Within PET-OMAD-S+D3(BJ) (machine-learned potential), a nanosheet of Sb2Se3 [No. 62] (3 monolayers) is found to have a cleavage energy Ecl of 0.8 J m-2.

Within DFT-PBEsol, Li3NbTe2S2 [Cmm2] is found to have a hole conductivity effective mass (directional harmonic mean) of 1.139 m₀, a Hill shear modulus of 5.04 GPa, a VRH Young's modulus of 13.03 GPa, a Γ-point frequency of the computational cell's topmost phonon branch of 468.7 cm-1, an enthalpy of mixing ΔH_mix from the P-43m end members Li3NbS4 and Li3NbTe4 of -8.608 meV/atom and a ν (Hill average) of 0.294.

A nanosheet of NbFeSe4 [No. 8] (3 monolayers) was studied in MACE-MPA-0 (machine-learned potential) (remark: doubtful: it includes the strain energy of another functional's geometry), where its cleavage energy Ecl equals -0.1 J m-2.

Within DFT-PBE, GaInAl2O6 [No. 146] is found to have a volume per atom of 10 A^3/atom.

Sb substituting for Si (site 2 of 3) in ordered Ge1.5Si1.5N4 [No. 6] (1 out of 6) was studied in DFT-PBE, where its lattice constant a equals 7.915 Å, its b-axis length equals 3.091 Å, its cell parameter along the c axis equals 8.074 Å, its ⟨d⟩ from the doped site to its 4 NNs equals 2.038 Å and its ΔV_atom/V_atom equals 4.118 %.

Zn4Na4AsPSb2 [No. 107] was studied in DFT-PBEsol, where its enthalpy of mixing ΔH_mix from the P4mm end members Na2Zn2AsSb and Na2Zn2PSb equals -0.145 meV/atom.

Experiment gives bulk AlAs (F-43m) a band gap of 2.13 eV (indirect). Within PBEsol+D3, the AlAs (110) surface (8.1 Å thick) is found to have a calculated band gap of 1.1 eV.

Within DFT-PBE, a neutral Sn vacancy in rock-salt SnTe [Fm-3m] (32-atom cell, Te-rich) is found to have an E_f of 0.5 eV.